With hybrid DFT (HSE06), we obtain for S on C's site in 4H-SiC (space group P63mc) (in its lowest form at each charge) (remark: not checked against measurements) a lowest principal value of the elastic dipole (positive if it expands the crystal) (charge +2, Fermi level at the valence band top) of 8.0 eV, a middle principal value of the elastic dipole (positive if it expands the crystal) (charge +2, Fermi level at the valence band top) of 16.8 eV and a highest principal value of the elastic dipole (positive if it expands the crystal) (charge +2, Fermi level at the valence band top) of 16.8 eV.

Calculations on Ru<sub>i</sub> in ferroelectric orthorhombic HfO<sub>2</sub> (in the lowest-energy configuration along its migration path) with hybrid DFT (HSE06) (remark: a rival form or path lies close; a doubtful electronic state; not checked against measurements) yield a lowest principal value of the elastic dipole (positive if it expands the crystal) (charge +2, Fermi level at the valence band top) of 20.4 eV, a middle principal value of the elastic dipole (positive if it expands the crystal) (charge +2, Fermi level at the valence band top) of 23.7 eV and a highest principal value of the elastic dipole (positive if it expands the crystal) (charge +2, Fermi level at the valence band top) of 40.9 eV.